Q: What does r2SCAN meta-GGA give for B₁₂NaSr (Fm-3m)?
A: The plasma frequency is 3.89 eV, the root mean square (RMS) electron velocity on the Fermi surface is 7.43 ×10⁵ m/s and the ρ·λ is 24.3 ×10⁻¹⁶ Ω m².

Q: What does r²SCAN+U give for MgSc2MoO6 (P1)?
A: The C44 is 85.8 GPa, the C55 is 79.2 GPa, the C66 is 75.9 GPa, the C14 is 13.4 GPa, the C15 is -7.8 GPa and the C16 is -11.0 GPa.

Q: What does r2SCAN meta-GGA give for CaCuLaRh (Amm2)?
A: The mean net atomic charge of Ca from Bader analysis is 1.31 e, the mean net atomic charge of La from Bader analysis is 1.26 e, the mean net atomic charge of Rh from Bader analysis is -1.55 e and the mean net atomic charge of Cu from Bader analysis is -1.01 e.

Task: estimate the r2SCAN meta-GGA result for P₂TiW (P-3m1).
Answer: nearest-neighbour bond length d(W–P) 2.47 Å and nearest-neighbour bond length d(Ti–P) 2.48 Å

Q: What does r2SCAN meta-GGA give for CaMgSn (Pnma)?
A: The C44 is 40.7 GPa, the C55 is 33.0 GPa and the C66 is 33.2 GPa.

Task: estimate the r2SCAN meta-GGA result for SrSi (Immm).
Answer: plasma frequency 1.55 eV, root mean square (RMS) electron velocity on the Fermi surface 3.08 ×10⁵ m/s, ρ·λ 68.2 ×10⁻¹⁶ Ω m², minimum plasma frequency 0.97 eV, largest principal plasma frequency 2.05 eV and resistivity × MFP along the best axis 40.4 ×10⁻¹⁶ Ω m²

Task: estimate the r2SCAN meta-GGA result for Ru-99 Mossbauer data on Ni₂O₁₂RuSr₆ (C2/m).
Answer: isomeric shift of ruthenium referred to Ru metal 0.13 mm/s, ruthenium nuclear quadrupole coupling e²Qq -0.33 mm/s, Vzz at the Ru nucleus -4.21 ×10²¹ V/m² and Ru-site field-gradient asymmetry parameter 0.08

Task: estimate the r²SCAN+rVV10 result for Br₅NaPbTl₂ (Cmc2₁).
Answer: convex hull distance ΔE_hull 40 meV atom⁻¹, cohesion energy 2.96 eV atom⁻¹, density 5.87 g/cm3 and formation energy per atom including spin-orbit coupling -1.076 eV atom⁻¹

Q: What does r2SCAN meta-GGA give for Eu-151 Mossbauer data on BEuPd₃ (Pm-3m)?
A: The δ(Eu) relative to EuF₃ is -5.0 mm/s and the europium nuclear quadrupole coupling e²Qq is 0.00 mm/s.

Q: What does GW (G0W0 from r²SCAN) give for As₄CdSi₂Zn (I-4)?
A: The calculated energy band gap is 1.78 eV.

Task: estimate the r2SCAN meta-GGA result for Heusler InMnNi₂.
Answer: colour parameter L* 76, CIELAB a* -3, yellowness (b*) 15 and chroma in the CIE L*a*b* colour space 16

Task: estimate the r2SCAN meta-GGA result for Mg6Bi2PN (Fm-3m).
Answer: C11 129 GPa, C12 33.4 GPa and C44 37.9 GPa

Q: What does r2SCAN meta-GGA give for KYbMo2O8 (Pbcn)?
A: The mean net atomic charge of K from Bader analysis is 0.90 e, the mean net atomic charge of Yb from Bader analysis is 2.26 e, the mean net atomic charge of Mo from Bader analysis is 2.75 e and the mean net atomic charge of O from Bader analysis is -1.08 e.

Q: What does r²SCAN+U give for Cr₂CuO₈Sr (P-1)?
A: The 3d orbital population per Cu atom (occupied states) is 9.1, the centroid of the occupied Cu 3d PDOS (E_VBM = 0) is -3.16 eV, the 3d orbital population per Cr atom (occupied states) is 3.9, the centroid of the occupied Cr 3d PDOS (E_VBM = 0) is -3.98 eV, the 2p orbital population per O atom (occupied states) is 4.7 and the centroid of the occupied O 2p PDOS (E_VBM = 0) is -2.52 eV.

Task: estimate the r2SCAN meta-GGA result for Eu3CmV4O16 (C222).
Answer: E_f -3.03 eV atom⁻¹

Task: estimate the r2SCAN meta-GGA result for IrLa₂Zn₅ (Cmcm).
Answer: smallest zinc–zinc separation d_min 2.50 Å, nearest-neighbour bond length d(Ir–Zn) 2.55 Å and nearest-neighbour bond length d(La–Ir) 3.04 Å

Q: What does r²SCAN+rVV10 give for C18H12CuN6S4 (P-1)?
A: The C44 is 9.1 GPa, the C55 is 5.7 GPa, the C66 is 9.9 GPa, the C14 is -2.1 GPa, the C15 is 1.9 GPa and the C16 is 7.4 GPa.

Task: estimate the r2SCAN meta-GGA result for Ca2CrNi3P4 (P-4m2).
Answer: mean Bader basin volume V_Bader of Ca 12.2 Å^3, mean Bader basin volume V_Bader of Cr 11.8 Å^3, mean Bader basin volume V_Bader of Ni 12.7 Å^3 and mean Bader basin volume V_Bader of P 18.5 Å^3

Q: What does r2SCAN meta-GGA give for PdS₄Y₅ (C2/m)?
A: The compression modulus is 87 GPa.

Task: estimate the r2SCAN meta-GGA result for F₁₂Mg₃NpRb₂ (R-3m).
Answer: Js 0.14 T

Q: What does r2SCAN meta-GGA give for Sr2AuZn3Sn4 (P-4m2)?
A: The mean net atomic charge of Sr from Bader analysis is 1.42 e, the mean net atomic charge of Au from Bader analysis is -0.98 e, the mean net atomic charge of Zn from Bader analysis is -0.14 e and the mean net atomic charge of Sn from Bader analysis is -0.36 e.

Q: What does r2SCAN meta-GGA give for Ga₄Pd₁₃Y₆ (Im-3m)?
A: The volume-normalised absorption cross-section of a small spherical particle in water over 400–700 nm is 18 μm²/μm³ and the volume-normalised absorption cross-section of a small spherical particle in water over 700–1350 nm is 5.8 μm²/μm³.

Experimentally, Fe2Si (phase not stated) has a density of 7 g/cm³.
Q: What does r2SCAN meta-GGA give for Fe₂Si (P-3m1)?
A: The shear modulus is 149 GPa, the elastic modulus is 370 GPa, the Poisson coefficient is 0.24, the density is 7.33 g/cm3, the K is 241 GPa and the AU is 0.16.

Q: What does r²SCAN + spin-orbit coupling give for Co₄Se₈Sn (F-43m)?
A: The spin splitting of the valence band is 0.00 meV, the conduction-band spin splitting is 0.00 meV and the spin-splitting parameter α of the conduction band is 0.12 eV Å.